Computed values

formula; space group; system; method; remark; result
transition state of the gas-phase protolysis Mo(CH2CHCH2)Cp(CO)2 + CH3OH → Mo(CH2CHCH2)(CH3O)(CO)2 + CpH; -; on the singlet potential energy surface; ωB97X-D3(BJ); -; "Mo-C distance (breaking bond) 2.70 Å; Mo-C Mayer bond order (breaking bond) 0.70; H-O distance (breaking bond) 1.33 Å; H-O Mayer bond order (breaking bond) 0.28; Mo-O distance (forming bond) 2.02 Å; Mo-O Mayer bond order (forming bond) 0.53"
bare a-InGaZnO₄; -; "Cl atom (in a molecule with no bond to the surface; bonded to 2 F) of intact adsorbed ClF3, surface coverage 0.86 nm⁻²"; r²SCAN ΔSCF on r²SCAN+rVV10 geometries; "not checked against measurements; one small patch, and a learned potential made the glass; partly dissociated, with a bond stretched by over 18%; at best metastable, as a reacted form is lower; less sure, as electrons probably drifted into a level that the hole pulls down; a charge-transfer final state, so the main line may lie higher"; "core-level Cl 2p3/2 binding-energy shift (relative to Cl bonded to 3 F in gaseous ClF3) -3.33 eV; final-state (screening) part of the Cl 2p3/2 shift (relative to Cl bonded to 3 F in gaseous ClF3) -2.87 eV"
the gas-phase dissociative ionization e⁻ + BH2(OiPr) → BH(OiPr) + H⁺ + 2 e⁻; -; -; PBE0-D3(BJ)//ωB97X-D3(BJ); not checked against measurements; thermochemical threshold energy at 0 K 17.88 eV
amorphous InGaZnO with metal composition In:Ga:Zn = 1:1:2 in atomic ratio; -; -; TASK; "a learned potential made the glass; not checked against measurements"; mean electron effective mass 0.299 m_e
gaseous Co(tmeda)⁺; -; triplet, cation of: (tetramethylethylenediamine)cobalt; ωB97X-D3(BJ); -; "Co-N distance (center to ligand) 2.059 Å; N-Co-N angle 92 degrees"
Ti at the (202̄1)[12̄10] symmetric tilt grain boundary of hcp Ru; -; areal solute density 1/0.72 nm⁻²; r2SCAN meta-GGA; "not checked against measurements; the host has moments that may be an artifact"; free-surface segregation energy from a substitutional site in bulk Ru (negative if bound) (solute at its most stable site on either fracture surface) -0.55 eV
B(OEt)3 adsorbed on bare Cu(111); -; molecular adsorption, coverage 0.67 nm⁻²; r²SCAN+rVV10; -; "shortest bond from adsorbate H to surface Cu 2.31 Å; largest change in C-H bond length on adsorption 0.013 Å"
beta-Si₃N₄; P6₃/m; V_N center, charge +2, spin 1/2, on the N site with 3 Si at a mean 1.73 Å, about Cs symmetry, nucleus: N with 3 Si at 1.68 to 1.76 Å, 1.68 Å from the atom with the most spin, mean of 2 alike; HSE06 hybrid DFT; this charge is never the stable one; net p spin on the atom (in its PAW sphere) 0.027 electrons
bare TiN(100); -; "surface Ti atom (bonded to 5 N, and to Cl of the adsorbate; 0.1 Å above the adsorbate-free surface's top heavy atom) beside adsorbed atomic Cl, coverage 0.86 per nm²"; PBEsol ΔSCF on r²SCAN+rVV10 geometries; its lab check passed, but had no case like this; core-level Ti 2p3/2 binding-energy shift (relative to the substrate's own line) 0.43 eV
amorphous In-Ga-Zn oxide (In:Ga:Zn = 1:3:2); -; O atom (neighbours Ga at 1.82 Å (which has 5 O), Zn at 1.91 Å (4 O), Zn at 2.07 Å (5 O)), defect-free, quenched sample 4, 1 eV broadening, energy scale calibrated to ZnO's measured peak; r²SCAN with a full core hole; "not checked against measurements; a learned potential made the glass"; "peak cross-section of the O K-edge absorption (1st of 4 peaks) 1.09 Mb; peak cross-section of the O K-edge absorption (2nd of 4 peaks) 0.87 Mb; peak cross-section of the O K-edge absorption (3rd of 4 peaks) 0.80 Mb; peak cross-section of the O K-edge absorption (4th of 4 peaks) 0.40 Mb"
gaseous [VMe4]2; -; -; ωB97M(2)//PBE0-D3(BJ); a ground state's spin is unsure; energy of the triplet relative to the singlet 0.0 kJ/mol
In-Ga-Zn oxide (amorphous, 2:1:1 metal atomic ratio); -; "O atom (bonded to 2 In and 2 Zn; to 2 In and 1 Zn without the defect; 3.42 Å from the defect) at interstitial H (charge +1; as a hydroxyl; nearest metals Zn at 2.3 Å, Ga at 2.4 Å, Zn at 2.9 Å, Zn at 3.0 Å and In at 3.0 Å)"; LAK on r²SCAN geometries; "such values missed their lab check; a learned potential made the glass; the structure isn't a minimum in HSE06"; quadrupole coupling C_Q of ¹⁷O -1.76 MHz
isolated Ti⁰–Sr⁰ atom pair; -; lowest electronic state identified; scalar-relativistic r²SCAN; -; "energy of the next electron configuration found above the lowest (0.6 Å apart) 0.48 eV; energy of the next electron configuration found above the lowest (0.7 Å apart) 0.37 eV; energy of the next electron configuration found above the lowest (0.8 Å apart) 0.05 eV; energy of the next electron configuration found above the lowest (0.9 Å apart) 0.75 eV; energy of the next electron configuration found above the lowest (1 Å apart) 0.78 eV; energy of the next electron configuration found above the lowest (1.1 Å apart) 0.90 eV"
tetragonal polymorph of Hf₀.₅Zr₀.₅O₂ (P42/nmc) with 6.25% of its cation sites taken by Lu and 6.25% by Ta; -; zero stress, one Hf₁₄Zr₁₄Lu₂Ta₂O₆₄ special quasirandom structure (SQS); r²SCAN+rVV10; -; "density 8.566 g/cm³; effective polar phonon frequency 177 cm-1"
SiOCH model surface of methylated a-SiO₂ (2.8 Si-CH₃/nm², 1.4 OH/nm²); -; "tricarbonyl(1,3-cyclohexadiene)ruthenium adsorbed on a full inhibitor layer of bis(dimethylamino)dimethylsilane (bound by SiMe2(NMe2)2 + H* → SiC4H12N* + C2H7N; 0.7 per nm²), 1.45 nm² supercell, gas pressure 10 Pa"; transition-state theory on r²SCAN+rVV10; "not checked against measurements; one patch of a glass that a learned potential made; the slab may have a lower form; with estimated vibrations"; log10 of the equilibrium fractional coverage by the intact molecule, ignoring reactions (250 °C) -8.9
transformation of the singlet [SiF₅(H₂O)]⁻ octahedron into the singlet [SiF₅]⁻ trigonal bipyramid with water as solvent; -; reaction balanced with liquid water; PBE0-D3(BJ)/SMD//B3LYP-D4 with no outer waters; not checked against measurements; standard Gibbs energy change at 25 °C -12.4 kJ/mol
La₂Ir₇; R3̄m; DFT-r2SCAN optimised crystal structure; HSE06 + Boltzmann transport with a constant relaxation time; the same calculation in r2SCAN missed its lab check on Hall coefficients for a constant mean free path; "ordinary weak-field Hall coefficient at 295 K (negative if electron-like) (field along a) 3.31 ×10⁻¹⁰ m³/C; ordinary weak-field Hall coefficient at 295 K (negative if electron-like) (field along c) 1.98 ×10⁻¹⁰ m³/C; ordinary weak-field Hall coefficient at 295 K (negative if electron-like) (averaged over directions) 2.87 ×10⁻¹⁰ m³/C"
monoclinic HfO₂; -; Taᵢ center, charge 0, spin 1/2, about C1 symmetry, nucleus: O with 4 Hf at 2.13 to 2.31 Å and 1 Ta at 2.19 Å, 2.19 Å from the atom with the most spin; r²SCAN on HSE06 geometries; -; "quadrupole coupling eQVzz/h of ¹⁷O 1.90 MHz; net spin on the atom (in its Voronoi cell) 0.012 electrons"
reaction Ta((CH3)3CN)(N(CH3)2)2* → Ta(N(CH3)2)2* + (CH3)3CN* on Si-terminated TaSi2(10-12); -; -; harmonic transition-state theory on optB88-vdW//rev-vdW-DF2; the same calculation in rev-vdW-DF2 missed its lab check on barriers; "log10 of the forward rate constant in s⁻¹ (200 °C) -1.5; log10 of the forward rate constant in s⁻¹ (300 °C) 1.0; log10 of the forward rate constant in s⁻¹ (400 °C) 2.8; log10 of the backward rate constant in s⁻¹ (300 °C, per site at unit coverages) -1.6"
hexagonal La₂O₃; P3̄m1; B_O center, Wyckoff 1a site, coordinated by 6 La and 6 O, mean neighbour distance 2.94 Å; r²SCAN with HSE06 band edges; -; "zero phonon line (hole capture at charge +1) 3.40 eV; relaxation energy (hole capture at charge +1) 1.02 eV; mean phonon energy (hole capture at charge +1) 70 meV; lower bound on the Huang Rhys factor (hole capture at charge +1) 14.5; classical barrier to nonradiative capture (hole capture at charge +1) 1.39 eV; emission width at 300 K (hole capture at charge +1) 0.67 eV"
non-crystalline Ga₂O₃; -; "Ga atom (neighbours O at 1.90, 2.01, 2.01, 2.05 and 2.18 Å; H at 1.73 Å; nearest metal Ga at 2.96 Å; 1.73 Å from the defect) at an O vacancy holding one H (charge 0; as H on metal; the missing O was bonded to 3 Ga; nearest metals Ga at 2.2 Å, Ga at 2.4 Å, Ga at 2.6 Å, Ga at 3.1 Å and Ga at 3.3 Å)"; HSE06 on r²SCAN geometries; "not checked against measurements; a learned potential made the glass; this method's Ga and In couplings were 30 to 70% too small in two measured radicals; the isotropic part lacks core polarization; this form is never the stable one in HSE06"; "isotropic ⁶⁹Ga hyperfine coupling 37.5 MHz; principal ⁶⁹Ga hyperfine value (smallest in size) 35.3 MHz; principal ⁶⁹Ga hyperfine value (middle in size) 35.5 MHz; principal ⁶⁹Ga hyperfine value (largest in size) 41.6 MHz"
gas-phase oxidative addition Ru(C2H5)Cp(CO) + CH3CH2I → Ru(C2H5)2CpI(CO); -; -; PW6B95-D3(BJ)//ωB97X-D3(BJ); "the same calculation in ωB97M-V missed its lab check on activation energies; backside and radical paths weren't searched"; activation enthalpy at 298 K (from separated reactants, singlet path) 91.9 kJ/mol
reaction MoOCl3(g) + NH3(g) → Mo(s) + 1/2 N2(g) + 1/2 O2(g) + 3 HCl(g); -; -; rev-vdW-DF2; this method missed its lab check, putting depositions too far uphill; "electronic reaction energy 3.69 eV; reaction free energy with each gas at 1 bar (200 °C) 2.33 eV; reaction free energy with each gas at 1 bar (300 °C) 2.11 eV; reaction free energy with each gas at 1 bar (400 °C) 1.89 eV"
Lu-doped zinc-blende Ga₀.₇₅Sc₀.₂₅N (16.7% of cations replaced); -; zero stress, one Ga₂₈Sc₁₂Lu₈N₄₈ special quasirandom structure (SQS); DFT-LDA; not checked against measurements; lattice constant a 4.638 Å
the reaction Hacac* → acac* + H* on Si-terminated MnP-type RhSi(011) (axes b < a < c); -; Hacac: acetylacetone (enol), acac: acetylacetonate; harmonic transition-state theory on rev-vdW-DF2; "this method missed its lab check on barriers; the barrier may be too low, as DFT didn't follow the whole path"; "log10 of the forward rate constant in s⁻¹ (200 °C) 9.7; log10 of the forward rate constant in s⁻¹ (300 °C) 10.2; log10 of the forward rate constant in s⁻¹ (400 °C) 10.5; log10 of the backward rate constant in s⁻¹ (300 °C, per site at unit coverages) 6.1; log10 of the reaction probability per collision from the gas (300 °C) 0.0"
the aqueous cleavage of the Si-O bond of Si(OSiH3)(OH)2-OSiH3 (a cluster model of SiO2) by HF with H3PO4; -; 3 further explicit waters, etchant at 1 mol/L, its parts already together, associative path; LC-ωPBE-D3(BJ)/SMD//B3LYP-D4; "this method missed its lab check; the change with temperature is unreliable"; "log10 of the Eyring rate per bond in s⁻¹ (80 °C, 1 mol/L of preassociated etchant) 1.7; log10 of the Eyring rate per bond in s⁻¹ (160 °C, 1 mol/L of preassociated etchant) 1.7"
reaction TiI* + H* → Ti* + HI* on Al-terminated Al₃Ti(110); -; -; r²SCAN+rVV10//rev-vdW-DF2; this method puts whole depositions too far uphill; reaction energy (each species adsorbed separately) 2.42 eV
CHC(CF₃)O + O → CC(CF₃)O + OH reaction with all species adsorbed on Rh(111); -; -; harmonic transition-state theory on optB88-vdW//rev-vdW-DF2; the same calculation in rev-vdW-DF2 missed its lab check on barriers; "log10 of the forward rate constant in s⁻¹ (200 °C, per site at unit coverages) -1.1; log10 of the forward rate constant in s⁻¹ (300 °C, per site at unit coverages) 1.4; log10 of the forward rate constant in s⁻¹ (400 °C, per site at unit coverages) 3.2; log10 of the backward rate constant in s⁻¹ (300 °C, per site at unit coverages) 3.5"
GaN in the flat-layer P6_3/mmc-type hexagonal structure (planarity imposed), 8.33% of cation sites occupied by Y; -; zero stress, one Ga₄₄Y₄N₄₈ special quasirandom structure (SQS); DFT-LDA; not checked against measurements; "lattice constant a 3.341 Å; lattice constant c 4.661 Å"
Y-doped polar orthorhombic Hf₀.₅Zr₀.₅O₂ (Pca2₁) with Y on 6.25% of cation sites and charge-compensating vacancies on 1.56% of O sites; -; (111) film, -3% biaxial strain, Hf₁₅Zr₁₅Y₂O₆₃ SQS cell, homogeneous polarization switching with polar and spacer layers interchanged; r²SCAN+rVV10; "this method missed its lab check; real films switch at far lower fields"; "intrinsic coercive field from the path's steepest slope (forward) 9.0 MV/cm; intrinsic coercive field from the path's steepest slope (backward) 5.6 MV/cm"
C; Fd-3m; Li on C's site, charge +1, 2 unpaired electrons, Li relaxed off the site, no free-carrier scattering, 1e20 defects/cm³, 300 K, relaxation-time approximation; r²SCAN + T-matrix and Boltzmann transport; "this method missed its lab check on dopants that give free carriers; leaves out scattering by the defect's spin or reorientation; rough, as an atom is too loosely held to be harmonic"; "phonon frequency (below which 50% of the heat is carried) 5.9 THz; phonon mean free path (below which 50% of the heat is carried) 1100 nm"
gas-phase dissociation CoCp → Co + Cp; -; -; CCSD(T)//ωB97X-D3(BJ); not checked against measurements; bond dissociation energy at 0 K 3.48 eV